At the OFR2 level, RhCu5 [R32, rhombohedral] shows a volume per atom of 11.9 Å³/atom.